DFT results

BiCa2Cl in R-3m, #166 by r²SCAN+rVV10 => minimum optical phonon frequency at q = 0 54 1/cm, highest phonon frequency at Γ with the non-analytical term correction 207 1/cm
Sr2SbBr in R-3m, #166 by r²SCAN+rVV10 => minimum optical phonon frequency at q = 0 63 1/cm, highest phonon frequency at Γ with the non-analytical term correction 175 1/cm
Rb2HfF6 in P-3m1 by r²SCAN+rVV10 => minimum optical phonon frequency at q = 0 60 1/cm, highest phonon frequency at Γ with the non-analytical term correction 594 1/cm